Simulation summary

1. tungsten ditelluride (WTe2), 2D slab, uniaxially strained in-plane by -0.8%, normal to a shortest lattice vector: HSE06@PBE (remark: doubtful: the step to a band edge, which was taken from another method's bands, may not hold here) IP 4.83 eV
2. B2 H8 Mg1, 2D slab: DFT (LDA) IP 8.50 eV
3. In1 S1 Sb1 Te2, 2D slab, lattice fixed to that of BiSbSTe2: DFT-r2SCAN (remark: doubtful) IP 5.86 eV
4. Se1 Te1 Ti1, 2D slab, lattice fixed to that of HfSeTe: r2SCAN+D3(BJ)-ATM IP 5.12 eV
5. ordered Hg0.5Cd0.5Cl2, 2D slab: DFT-PBE IP 7.60 eV
6. Sn2CO2, sheet, +3% biaxial strain in its plane: DFT-PBEsol IP 7.06 eV
7. Hf1 Pt3 Se8, 2D slab, in-plane εxx = εyy = +0.8%: optB86b-vdW IP 5.45 eV
8. Bi1 S6 Sb3, 2D slab: revPBE IP 5.69 eV
9. Ga1 S1 Se1 Tl1, 2D slab: r2SCAN+D3(BJ) (remark: doubtful) IP 5.94 eV
10. CdSe, sheet: DFT-HSE06 IP 5.63 eV
11. CaI2, sheet: DFT-PBE IP 6.98 eV
12. Br6 Pb1 Ti1, 2D slab, uniaxial strain of +3.2% parallel to the shortest primitive vector: DFT-HSE06 IP 7.18 eV